{"formula": "NiPt", "sg": "P-6m2", "xc": "r2SCAN", "free-carrier plasma energy without interband screening [eV]": 6.27, "lowest principal unscreened plasma frequency [eV]": 5.04, "−Re(ε)/Im(ε) at a wavelength of 633 nm": 0.78, "solar absorptance at zero transmittance [%]": 28, "T_lum (film thickness 10 nm) [%]": 19, "spectral width of the indefinite-permittivity range [eV]": 0.00}
{"formula": "YMgAu", "sg": "P-62m", "xc": "r2SCAN", "free-carrier plasma energy without interband screening [eV]": 3.90, "lowest principal unscreened plasma frequency [eV]": 3.19, "lowest-energy plasmon [eV]": 11.75, "−Re(ε)/Im(ε) at a wavelength of 633 nm": 0.44, "solar absorptance at zero transmittance [%]": 36, "T_lum (film thickness 10 nm) [%]": 26}
{"formula": "La₂Ni₄In₃", "sg": "Cmce", "xc": "r2SCAN", "free-carrier plasma energy without interband screening [eV]": 2.87, "lowest principal unscreened plasma frequency [eV]": 2.18, "lowest-energy plasmon [eV]": 12.59, "solar absorptance at zero transmittance [%]": 44, "T_lum (film thickness 10 nm) [%]": 26, "spectral width of the indefinite-permittivity range [eV]": 0.00}
{"formula": "Ba₂Pt₃AuSb₄", "sg": "P-4m2", "xc": "r2SCAN+rVV10", "free-carrier plasma energy without interband screening [eV]": 4.08, "lowest principal unscreened plasma frequency [eV]": 2.58, "lowest-energy plasmon [eV]": 12.37, "−Re(ε)/Im(ε) at a wavelength of 633 nm": 0.13, "solar absorptance at zero transmittance [%]": 44, "T_lum (film thickness 10 nm) [%]": 36}